Calculations on Tc-doped 2H-MoSe2 (P63/mmc) with 4.17% of Mo sites substituted (6.7×10²⁰ cm⁻³) (bulk layered crystal, periodic array of neutral dopants, at the undoped r2SCAN+rVV10 lattice, site symmetry mm2) with r²SCAN+rVV10 (remark: not checked against measurements; another form is close in energy, and other methods may prefer it) yield a mean linear lattice strain if the cell were freed of -0.003 %, a lattice strain along c if the cell were freed of -0.065 %, a lattice strain perpendicular to c if the cell were freed of 0.028 %, a linear lattice strain per dopant density of -0.05 Å³ and a theoretical change in the band gap from the dopants' lattice strain alone of -0.004 eV.